We ran PBE on the (0001) C40 chromium disilicide surface (6.4 Å film) (remark: doubtful) and found that its mean nearest-neighbour distance is 2.418 angstrom, its film thickness (nucleus to nucleus) is 4.350 angstrom and its separation of the closest pair of atoms is 2.343 angstrom.
When the (001) CoPt surface (P2/m) (6.5 Å film) is calculated with PBEsol, the mean nearest-neighbour distance is 2.546 angstrom, the film thickness (nucleus to nucleus) is 4.373 angstrom and the separation of the closest pair of atoms is 2.536 angstrom.
We ran PBE on the (001) Ta2TiC3 surface (Immm) (14.1 Å film) and found that its mean nearest-neighbour distance is 2.175 angstrom, its film thickness (nucleus to nucleus) is 12.55 angstrom and its separation of the closest pair of atoms is 2.090 angstrom.
We ran PBE on the (0001) ReFe3 surface (P63/mmc) (6.1 Å film) (remark: doubtful) and found that its mean nearest-neighbour distance is 2.500 angstrom, its film thickness (nucleus to nucleus) is 4.151 angstrom and its separation of the closest pair of atoms is 2.448 angstrom.
When the (100) ordered Zr0.5Ti0.5Ge0.5Si1.5 surface (C2) (4.4 Å film) is calculated with PBE, the mean nearest-neighbour distance is 2.506 angstrom, the film thickness (nucleus to nucleus) is 2.434 angstrom and the separation of the closest pair of atoms is 2.428 angstrom.
We ran PBEsol on the (100) surface of La3Sc (Imm2) (3.6 Å film) and found that its mean nearest-neighbour distance is 3.443 angstrom, its film thickness (nucleus to nucleus) is 2.069 angstrom and its separation of the closest pair of atoms is 3.434 angstrom.
When an isolated sheet of ordered BiBr0.5I1.5Cl is calculated with PBEsol, the mean nearest-neighbour distance is 2.865 angstrom, the vertical height h between the lowest and highest atoms is 3.734 angstrom, the cell parameter a is 7.169 angstrom, the cell length b is 7.379 angstrom, the average distance between I and its 2 nearest neighbours is 3.060 angstrom and the average distance between Cl and its 2 nearest neighbours is 2.739 angstrom.
When the (001) surface of ZrOS (P213) (8.6 Å film) is calculated with PBE, the mean nearest-neighbour distance is 2.172 angstrom, the film thickness (nucleus to nucleus) is 7.054 angstrom and the separation of the closest pair of atoms is 1.910 angstrom.